- La6RhSn2 in P-62m: SOGGA (remark: doubtful: it includes the strain energy of another functional's geometry) ΔHf -0.57 eV/atom
- Bi6Se2S4Te3 in Cm: r2SCAN meta-GGA (remark: doubtful: it includes the strain energy of another functional's geometry) ΔHf -0.37 eV/atom
- Pb3Sn2S2Te3 in Cm: r2SCAN meta-GGA (remark: doubtful: it includes the strain energy of another functional's geometry) ΔHf -0.44 eV/atom
- Hf6In2N in Fm-3m: HSE06 hybrid DFT (remark: doubtful: it includes the strain energy of another functional's geometry) ΔHf -0.54 eV/atom
- Hf4Zr2CN5 in C2/m: HSE06 hybrid DFT (remark: doubtful: it includes the strain energy of another functional's geometry) ΔHf -1.72 eV/atom
- Rb2Na2Pb4Sb3As in Cm: r²SCAN-L (remark: doubtful: it includes the strain energy of another functional's geometry) ΔHf -0.37 eV/atom
- BaAg2Al2 in P4/nmm: r²SCAN+SOC (remark: doubtful: it includes the strain energy of another functional's geometry) ΔHf -0.22 eV/atom
- Ba5Mg in P4/mmm: AM05 (remark: doubtful: it includes the strain energy of another functional's geometry) ΔHf 0.18 eV/atom
- Y2CBrCl in P1: PET-MAD-S 1.6+D3(BJ) (machine-learned potential) ΔHf -1.80 eV/atom
- Au2SeCl2 in P-1: HSE06 hybrid DFT (remark: doubtful: it includes the strain energy of another functional's geometry) ΔHf -0.21 eV/atom
- Zr4NbPd3 in P4/mmm: PET-MAD-S 1.6 (machine-learned potential) ΔHf -0.45 eV/atom
- La3In2 in Immm: mBEEF (remark: doubtful: it includes the strain energy of another functional's geometry) ΔHf -0.55 eV/atom